Calculations on oxygen vacancy near the a-La2O3/a-HfO2 interface (5.2 Å deep in the a-HfO2 layer measured from interface 2, bonded to 3 Hf) with HISS (remark: one site in one model; includes a wider rearrangement of the stack; not converged with the cell's size; the same calculation in HSE06 missed its lab check) yield an effective U for charge state 0 of 0.75 eV.
Calculations on a Si dangling bond back-bonded to three N atoms near the Si3N4/GaN(1-100) interface (4.5 Å from interface 1 on the amorphous Si3N4 side) with TASK (remark: one site in one model; the same calculation in HSE06 missed its lab check) yield an effective U for charge state 0 of 0.35 eV.
Calculations on a near-interface Si vacancy at nitrided SiO2 on the polar faces of 4H-SiC (5.8 Å into the 4H-SiC from interface 1, the Si face, (0001), of 4H-SiC against nitrided SiO2, at a site bonded to 4 C) with DFT-HSE06 (remark: one site in one model; the defect moves or rebonds away from this site; this method missed its lab check) yield an effective U for charge state -1 of 0.21 eV.
With DFT-HSE06, we obtain for As substituting for In near the interface of HfO2 with In-terminated InAs(001) (6.7 Å into the InAs from interface 2, the lower cation-terminated (001) face of InAs against HfO2, at a site bonded to 4 As) (remark: one site in one model; this method missed its lab check) an effective U for charge state +1 of 0.26 eV.
With TASK, we obtain for an Al vacancy near the heterointerface of Al0.25Ga0.75N grown pseudomorphically on GaN(0001) (3.5 Å into the Al0.25Ga0.75N from interface 2, the N-face (000-1) of GaN against Al0.25Ga0.75N, site bonded to 4 N) (remark: one site in one model; a broken-symmetry spin state; the same calculation in HSE06 missed its lab check) an effective U for charge state 0 of 0.88 eV.
With TASK, we obtain for V_N near the HfO2/GaN(0001) interface (0.9 Å into the GaN from interface 2 (N-face (000-1) GaN against HfO2), site bonded to 3 Ga + 1 Hf) (remark: one site in one model; the same calculation in HSE06 missed its lab check) an effective U for charge state 0 of -0.04 eV, an effective U for charge state -1 of 1.09 eV and an effective U for charge state -2 of -0.38 eV.
Calculations on an O vacancy near the interface of Al2O3/SiO2 on Si(001) (interface 4 (bottom Si(001) face against a-SiO2), d = 0.9 Å into the SiO2, site bonded to 2 Si atoms) with TASK (remark: one site in one model; includes a wider rearrangement of the stack; not converged with the cell's size; the same calculation in HSE06 missed its lab check) yield an effective U for charge state +1 of -2.66 eV.
With HISS, we obtain for H interstitial near the Ge(111) interface with GeO2 (within amorphous GeO2, 1.5 Å off interface 1, attached to 1 O in charge state q = +1, to 1 O in charge state q = -1) (remark: one site in one model; the H stays a proton, with its electrons on the stack's own atoms; the same calculation in HSE06 missed its lab check) an effective U for charge state 0 of 0.25 eV.
Calculations on N on O's site in amorphous Ga-Zn oxide (Ga:Zn = 5:1) (mean over sites) with DD-PBE0 (remark: a learned potential made the glass; not checked against measurements, and a related check on crystals missed; a single hole may be bound too weakly) yield an effective U of the defect of 0.14 eV.
Calculations on S-on-O substitution near the interface between an amorphous HfO2 overlayer and a WS2 monolayer (0.7 Å deep in the a-HfO2 layer measured from interface 1, bonded to 2 Hf) with r2SCAN+rVV10 (remark: one site in one model; not converged with the cell's size; the same calculation in HSE06 missed its lab check) yield an effective U for charge state +1 of -0.60 eV.
With TASK, we obtain for an H atom in an interstitial position near the boundary between orthorhombic Hf0.5Zr0.5O2(100) and amorphous Al2O3 (6.5 Å deep on the o-Hf0.5Zr0.5O2 side of interface 1, +1 charge state bonded to 1 O, -1 charge state bonded to 1×Hf + 1×Zr) (remark: one site in one model; the H stays a proton, with its electrons on the stack's own atoms; its depth differs with its charge; the same calculation in HSE06 missed its lab check) an effective U for charge state 0 of -2.99 eV.
Calculations on oxygen vacancy near the a-ZrO2/a-SiO2 interface (2.0 Å deep in the a-ZrO2 layer measured from interface 2, bonded to 3 Zr) with HISS (remark: one site in one model; not converged with the cell's size; a lower structure may be missing; the same calculation in HSE06 missed its lab check) yield an effective U for charge state +1 of -0.41 eV.